formula, space group, system, theory, remark, result
SnSi3, "Pmma, orthorhombic", -2% [001] uniaxial strain, LDA, -, DOS within ~0.2 eV of EF 0.108 states/eV per atom
NaBrF2, P63/mmc, -, PBEsol, -, average volume per atom 18.2 Å³ per atom
Nb3Mo4, "R-3m, rhombohedral", -, PBEsol, -, formation energy from the elements -0.12 eV atom⁻¹
SrMgCuZn, R3m, -, PBEsol, -, resistivity ρ at 300 K 12.1 micro-ohm cm
MoRh2Zn, "P4/mmm, tetragonal", -, PBEsol, -, bulk modulus 238 GPa
scheelite-type BaWO4, -, -, TM, -, theoretical energy band gap 4.74 eV
Sr2IrSnN2, "Pmmm, orthorhombic", -, PBEsol, -, formation energy from the elements -0.54 eV atom⁻¹
Hf2AlC MAX phase, P63/mmc, -, r2SCAN, without LO-TO splitting, highest phonon wavenumber at q = 0 (without LO–TO splitting) 601 cm^-1
Ni3In2Se2 shandite, -, "(11-20) biaxial strain, ε∥ = -2.25%, ε⊥ = 0", r2SCAN, -, DOS within ~0.2 eV of EF 0.484 states/eV per atom; ΔE vs. the undeformed cell 11.01 meV atom⁻¹; ⟨σ∥⟩ (tension positive) -4.920 GPa
YSc2GaN, "P4/mmm, tetragonal", -, SevenNet-l3i5 (machine-learned potential), -, G_VRH 51.53 GPa; Young's modulus (Voigt–Reuss–Hill average) 131.6 GPa; elastic stiffness coefficient c11 191.0 GPa; elastic stiffness coefficient c12 61.87 GPa; elastic stiffness coefficient c13 49.46 GPa; elastic stiffness coefficient c33 183.9 GPa
VZnAl2, "I-4m2, tetragonal", -, HISS, -, lowest ω_opt(Γ) (< 0 if imaginary) 178.5 cm^-1
Na2AuCoO4, "Cm, monoclinic", "(100) biaxial strain, ε = +0.75%", r2SCAN, -, highest Γ-point phonon frequency of the simulation cell 670.3 cm^-1; highest spin moment of any atom 1.625 Bohr magnetons; ΔE vs. the undeformed cell 0.506 meV atom⁻¹; ⟨σ∥⟩ (tension positive) 0.769 GPa
Co4Ni2AlIn5, "I4/mmm, tetragonal", -, HISS, -, DOS within ~0.4 eV of EF 0.190 states/eV per atom
MgHg3S2Te2, "R3m, rhombohedral", "(0001) biaxial strain, ε = +2%", PBEsol, -, ΔE vs. the undeformed cell 5.424 meV atom⁻¹; ⟨σ∥⟩ (tension positive) 1.456 GPa
Sc4B2SbTe, P-6m2, -, PBEsol, -, DOS within ~0.2 eV of EF 0.774 states/eV per atom
Cu2HgSiSeTe3, "Cm, monoclinic", -3.6% [100] uniaxial strain, r2SCAN, -, unit-cell parameter a 8.249 angstrom; unit-cell edge length b 8.579 angstrom; c lattice constant 7.184 angstrom; ρ 6.471 g/cm3; average nearest-neighbor distance 2.481 angstrom; smallest first-neighbour distance of copper 2.416 angstrom